r2SCAN gives Ti$_{2}$BiSb (P2$_{1}$) a mean separation ⟨d⟩ between bismuth and its 13 closest neighbors of 3.156 Å and a mean separation ⟨d⟩ between antimony and its 13 closest neighbors of 3.145 Å.